geminal-silanol-terminated α-quartz SiO₂(0001) (9.7 OH nm⁻²), etch step (*O)2SiF2 + CHF3(g) → (*O)SiF3 + *OCHF2 (CHF3 breaking the Si-O back bond), 1.44 nm² cell / transition-state theory on r2SCAN+rVV10 (remark: this method missed its lab check on barriers) / log₁₀ of the barrier-crossing rate (s⁻¹ per free site) from the gas phase at 25 °C and 1 Torr -41.4 / log₁₀ of the barrier-crossing rate (s⁻¹ per free site) from the gas phase at 250 °C and 1 Torr -23.6 / log₁₀ of the barrier-crossing rate (s⁻¹ per free site) from the gas phase at 600 °C and 1 Torr -13.8 / log10 of the rate constant in s⁻¹ for reaction from the adsorbed state at 25 °C -36.5 / log10 of the rate constant in s⁻¹ for reaction from the adsorbed state at 250 °C -16.5 / log10 of the rate constant in s⁻¹ for reaction from the adsorbed state at 600 °C -5.8
Si(111):Cl, reaction P(SiH3)3(g) + Cl* → P(SiH3)2* + SiH3Cl(g) (exchange with a surface group; the two bonds swap partners) at a surface Si atom, 1.15 nm² cell / transition-state theory on r2SCAN+rVV10 (remark: not checked against measurements) / log10 of the barrier-crossing rate in s⁻¹ per vacant site from the gas phase at 400 °C and 1 Torr -23.2 / log10 of the barrier-crossing rate in s⁻¹ per vacant site from the gas phase at 600 °C and 1 Torr -18.3 / log10 of the barrier-crossing rate in s⁻¹ per vacant site from the gas phase at 800 °C and 1 Torr -15.2 / log10 of the barrier-crossing rate in s⁻¹ per vacant site from the gas phase at 1000 °C and 1 Torr -13.1 / log10 of the rate constant (s⁻¹) for reaction from the adsorbed state at 400 °C -14.5 / log10 of the rate constant (s⁻¹) for reaction from the adsorbed state at 600 °C -9.3